{"compound": "In2PtPd", "space_group": "Fm-3m, #225", "method": "PBEsol", "B0 [GPa]": 150}